Simulation summary

DFT (r2SCAN) gives LaAgCdP₂ [P3m1] a static dielectric constant of 24.6.
r²SCAN+rVV10 gives KLiTe [P63/mmc] a static dielectric constant of 7.6.
hybrid DFT (HSE06) gives K₂SeO₃ [P3̄] a static dielectric constant of 6.8.
DFT (PBEsol) predicts that KTaF6 [Fm-3m] has a static dielectric constant of 3.7.